Calculated properties

InPS2Se2 (1 0 0) (C2), film 5.9 angstroms in thickness by HSE06 → calculated VBM–CBM gap 1.90 eV
Au2Cu8Ge (1 1 0) (C2/m), film 9.6 angstroms in thickness by HSE06 → calculated VBM–CBM gap 0.00 eV
Sc2SbS (11-20) (R3m), film 7.4 angstroms in thickness by mBEEF → calculated VBM–CBM gap 0.00 eV
Ta2Nb2C3 (10-11) (R-3m), film 10.7 angstroms in thickness by HISS → calculated VBM–CBM gap 0.00 eV
CsLiZrF6 (11-20) (P312), film 8.2 angstroms in thickness by PBEsol → calculated VBM–CBM gap 4.62 eV
NbW2Mo, film, in (010) orientation,, ca. 9 Å thick, in the ordered crystal's own setting by HSE06 → calculated VBM–CBM gap 0.00 eV
Hf3Ru2Ir (P4/mmm), (101) surface, 9.2 Å film by HSE06 → calculated VBM–CBM gap 0.00 eV
Ir6Zn5Ge (0 1 0) (Cmmm), film 12.7 angstroms in thickness by r2SCAN → calculated VBM–CBM gap 0.00 eV
LaRhNiSi2 (1 0 0) (I-4m2), film 4.1 angstroms in thickness by PBEsol+DMFT → calculated VBM–CBM gap 0.00 eV
HfNb3Ag4Ge8 (I4mm) by HSE06 → calculated VBM–CBM gap 0.00 eV
Li2HgSiSe4 (Pmn21) by M06-SX → calculated VBM–CBM gap 2.68 eV
BiIn3S6 (P21/m), (010) surface, 7.7 Å film by HISS+SOC → calculated VBM–CBM gap 2.51 eV
Mg2Cd2Se3Te (R3m), (11-20) surface, 4.3 Å film by r2SCAN+D3(BJ)-ATM → calculated VBM–CBM gap 2.94 eV
Ca2GaGeAs (0 1 0) (P21/m), film 4.1 angstroms in thickness by HSE12 → calculated VBM–CBM gap 1.00 eV
SrPtIn (0 0 1) (P213), film 3.5 angstroms in thickness by vdW-DF3-opt1 → calculated VBM–CBM gap 0.00 eV
Sc4AlInSi4 (P4/m) by WC → calculated VBM–CBM gap 0.00 eV